We ran LDA on a Ta substitutional on Cr in Cr<sub>2</sub>AlC MAX phase (substituted fraction x = 1/16) (remark: doubtful: it includes the strain energy of another functional's geometry) and found that its substitution energy is 0.60 eV.
When a (001) film of TiTaSn (about 7 Å thick, with Pb for the outermost Sn) is calculated with LDA, the vacuum work function is 4.02 eV.